Calculated properties

free-standing monolayer 1H-MoS2 with one Nb_Mo substitutional defect and one adsorbed Zr atom, at the transition state for passing through by r2SCAN+rVV10 -> shortest Zr–Nb interatomic distance 2.88 Å, ΔE_def(sheet) 7.85 eV